DFT results

OH-terminated amorphous Al2O3 (7.2 OH nm⁻²), reaction [CH3S]* + Mo(CO)6 → [CH3S]Mo(CO)5* + CO at a full inhibitor layer of methanethiol (bound by MeSH + OH* → CH3S* + H2O; 4.5 per nm²), less one molecule per cell,, supercell area of 1.11 nm² by optB88-vdW//r²SCAN+rVV10 (remark: not checked against measurements; an unconfirmed saddle; one patch of a glass that a learned potential made; the slab has a lower form) → transition-state energy (relative to the separated reactants) 0.22 eV, activation barrier (from the adsorbed state) 1.06 eV
OH-terminated amorphous SiO2 (4.1 OH nm⁻²), reaction O-[C5H13O2Si]* + HfCp(NMe2)3 → O-Hf(C5H5)(NMe2)2* + [C5H13O2Si]NMe2 (HfCp(NMe2)3 = (cyclopentadienyl)tris(dimethylamido)hafnium) at a full inhibitor layer of trimethoxy(propyl)silane (bound by Si(nPr)(OMe)3 + H* → SiC5H13O2* + CH4O; 2.8 per nm²), supercell area of 1.45 nm² by ωB97M-V//r²SCAN+rVV10 (remark: not checked against measurements; from a constrained structure, not a true saddle; one patch of a glass that a learned potential made; the slab has a lower form) → transition-state energy (relative to the separated reactants) 2.99 eV, activation barrier (from the adsorbed state) 3.79 eV
OH-terminated amorphous HfO2 (6.7 OH nm⁻²), reaction [C2H3O2]* + Ru(tmm)(CO)3 → [C2H3O2]Ru(tmm)(CO)2* + CO (Ru(tmm)(CO)3 = tricarbonyl(trimethylenemethane)ruthenium) at a full inhibitor layer of acetic acid (bound by AcOH + OH* → C2H3O2* + H2O; 6.7 per nm²), supercell area of 1.19 nm² by ωB97M-V//r²SCAN+rVV10 (remark: not checked against measurements; an unconfirmed saddle; one patch of a glass that a learned potential made) → transition-state energy (relative to the separated reactants) 1.19 eV, activation barrier (from the adsorbed state) 1.89 eV
a-Si3N4 surface bearing 4.3 NH2 groups and 4.3 NH groups per nm², reaction N-H* + Mo(NMe2)4 → N-Mo(NMe2)3* + HNMe2 (Mo(NMe2)4 = tetrakis(dimethylamido)molybdenum) at a full inhibitor layer of acetylacetone (enol) (bound by Hacac + NH2* → C5H7O2* + NH3; 3.4 per nm²), supercell area of 1.16 nm² by rev-vdW-DF2//r²SCAN+rVV10 (remark: not checked against measurements; from a constrained structure, not a true saddle; its edge-sharing tetrahedra may be unusually reactive; its electronic state is in doubt; one patch of a glass that a learned potential made; the slab has a lower form) → transition-state energy (relative to the separated reactants) 6.55 eV, activation barrier (from the adsorbed state) 7.43 eV, shift of the transition-state energy by the inhibitor (inhibited less uninhibited surface, each at its best site) 6.52 eV
bare ruthenium(0001), reaction [C4H9S]* + HfCpCl3 → Cl* + [C4H9S]Hf(C5H5)Cl2 (HfCpCl3 = trichloro(cyclopentadienyl)hafnium) at a full inhibitor layer of butanethiol (bound by BuSH → C4H9S* + ½ H2; 5.7 per nm²), supercell area of 1.57 nm² by r²SCAN+rVV10 (remark: not checked against measurements; from a constrained structure, not a true saddle) → transition-state energy (relative to the separated reactants) 3.91 eV, activation barrier (from the adsorbed state) 4.36 eV
bare W(110), reaction Mo(NtBu)2(NMe2)2 → Mo(NtBu)(NMe2)2* + NtBu* (Mo(NtBu)2(NMe2)2 = bis(tert-butylimido)bis(dimethylamido)molybdenum) at a full inhibitor layer of trimethoxy(propyl)silane (bound by Si(nPr)(OMe)3 → SiC5H13O2* + CH2O* + ½ H2; 2.0 per nm²), less one molecule per cell,, 1.48 nm² cell by optB88-vdW//r²SCAN+rVV10 (remark: not checked against measurements; a higher saddle may lie on the way; the reference layer relaxed to a lower form) → transition-state energy (relative to the separated reactants) 0.20 eV, activation barrier (from the adsorbed state) 1.84 eV, shift of the transition-state energy by the inhibitor (inhibited less uninhibited surface, each at its best site) 4.69 eV